{"formula": "ordered AlP0.5As0.5", "sg": "P-6m2, hexagonal", "case": "sulfur substituting for arsenic, substituted fraction x = 1/9", "xc": "rev-vdW-DF2", "remark": "doubtful: it includes the strain energy of another functional's geometry", "substitution energy E_sub [eV]": -1.60}
{"formula": "RbKSn2Bi2", "sg": "P3m1", "case": "Sb substituting for Bi (site 2 of 2), 1 in 8", "xc": "DFT-PBEsol", "substitution energy E_sub [eV]": -0.18}
{"formula": "VCl2I", "sg": "Amm2, orthorhombic", "case": "neutral iodine antisite on the chlorine site (site 2 of 3), 32-atom cell, chemical potentials of the pure elements", "xc": "r2SCAN+D3(BJ)", "formation energy E_f [eV]": 1.03}
{"formula": "Cr7Mo6(10-11)", "sg": "R-3m, rhombohedral", "case": "film 12.3 angstroms in thickness", "xc": "HISS", "calculated energy gap [eV]": 0.00}
{"formula": "Zn3BeS4", "sg": "P-43m, cubic", "xc": "AM05+U", "K_0 [GPa]": 81}
{"formula": "Ga5ScN6", "sg": "P3m1, trigonal", "xc": "DD-RSH-CAM", "calculated max. energy gap near E_F [eV]": 3.632, "calculated highest occupied to lowest unoccupied eigenvalue gap [eV]": 3.632}
{"formula": "ordered SnTe0.25S1.75", "sg": "Fmm2, orthorhombic", "xc": "HSE06+D3(BJ)", "atomic volume [Å3/atom]": 26.1}
{"formula": "ordered Ga0.7Al0.3(110)", "sg": "C2/m, monoclinic", "case": "film 15.3 angstroms in thickness", "xc": "DFT-HSE06", "remark": "doubtful: it includes the strain energy of another functional's geometry", "surface energy σ [J/m2]": 0.61}
{"formula": "BiInAg(110)", "sg": "F-43m, cubic", "case": "film 4.8 angstroms in thickness", "xc": "PBEsol+D3(BJ)", "remark": "doubtful", "workfunction [eV]": 4.23}
{"formula": "Ga2TeS", "case": "Sn substituting for Ga (next to 1 Ga and 3 Te) in a sheet, 1 in 18", "xc": "DFT-HSE06", "remark": "doubtful", "CBM depth below vacuum [eV]": 3.63}
{"formula": "CoAuO2(11-20)", "sg": "R-3m, rhombohedral", "case": "film 12.9 angstroms in thickness", "xc": "HISS", "calculated energy gap [eV]": 1.07}
{"formula": "Ag3Pt(11-20)", "sg": "R-3m, rhombohedral", "case": "film 4.2 angstroms in thickness", "xc": "HISS", "calculated energy gap [eV]": 0.00}
{"formula": "SnLa(001)", "sg": "Cmcm, orthorhombic", "case": "film 13.2 angstroms in thickness", "xc": "DFT-HSE06", "calculated energy gap [eV]": 0.00}
{"formula": "InAgSeTe(010)", "sg": "Cc, monoclinic", "case": "film 13.3 angstroms in thickness", "xc": "DFT-HSE06", "CBM depth below vacuum [eV]": 4.24}
{"formula": "thallium tetrafluoroaluminate", "sg": "C2/c, monoclinic", "case": "neutral aluminum-site vacancy, 24-atom cell, chemical potentials of the pure elements", "xc": "DFT (LDA)", "remark": "doubtful: it includes the strain energy of another functional's geometry", "formation energy E_f [eV]": 12.15}
{"formula": "Zn5Cd2Te7", "sg": "R3m, rhombohedral", "case": "neutral tellurium-site vacancy (site 4 of 7), 42-atom cell, chemical potentials of the pure elements", "xc": "DFT-PBEsol", "formation energy E_f [eV]": 2.15}